Simulation summary

SnGeP2 in I-42d / DFT-PBEsol / density: 4.872 g/cm³ / mean distance to the nearest neighbour: 2.447 Å / lattice constant a: 6.618 Å / lattice constant c: 7.884 Å / mean distance from the P site to its 2 nearest neighbours: 2.343 Å
CoRu₃Ni₂Si₃ in I4̄m2, No. 119 / DFT-r2SCAN / density: 7.584 g/cm³ / mean distance to the nearest neighbour: 2.356 Å / lattice constant a: 3.871 Å / lattice constant c: 16.48 Å / mean distance from the Ru site to its 4 nearest neighbours: 2.373 Å
AuCuMg₂Si₂ in F222, No. 22 / DFT-PBEsol / density: 6.221 g/cm³ / mean distance to the nearest neighbour: 2.624 Å / lattice constant a: 5.270 Å / lattice constant b: 7.968 Å / lattice constant c: 9.287 Å / mean distance from the Mg site to its 13 nearest neighbours: 2.941 Å
ordered Si₀.₇₅Ge₀.₂₅ in P4̄m2, No. 115 / DFT-PBE / density: 3.080 g/cm³ / mean distance to the nearest neighbour: 2.386 Å / lattice constant a: 3.913 Å / lattice constant c: 5.526 Å / mean distance from the Ge site to its 4 nearest neighbours: 2.414 Å